First-principles data

BaMg2Au (R3m)
functional: DFT-HSE06
N(E) within ~0.4 eV of EF: 0.605 states/eV per atom